Computed values

GaAlCu3NiHf2 (P3m1, No. 156), 1/1 SL by optB86b-vdW => theoretical band gap 0.00 eV
CuGdSi (P6_3/mmc, No. 194) by SOGGA => density of states within about 0.4 eV of the Fermi level 0.447 states/eV per atom, spin polarisation near the Fermi level 15.77 %, largest spin moment on one atom 6.823 μB
GaCuAgSc (F-43m, No. 216) by DFT-r2SCAN => theoretical band gap 0.00 eV
Al4PtRh2 (R-3m, No. 166) by DFT-PBEsol => formation energy -0.93 eV/atom
TiGeO4 (I4_1/a, No. 88) by DFT-HSE06 => theoretical band gap 4.28 eV
Au2InSn (P-6m2), 3 + 3 superlattice by DFT-r2SCAN => density 11.53 g/cm³, mean distance to the nearest neighbour 2.838 Å, lattice constant a 4.287 Å, mean distance from Sn to its 6 nearest neighbours 2.859 Å, mean distance from In to its 6 nearest neighbours 2.848 Å
Al2Y3Mg (P4/mmm, No. 123) by OFR2 (remark: doubtful: it includes the strain energy of another functional's geometry) => formation energy -0.35 eV/atom
InAgAu4 (Cmmm, No. 65) by DFT-HSE06 => density of states within about 0.4 eV of the Fermi level 0.240 states/eV per atom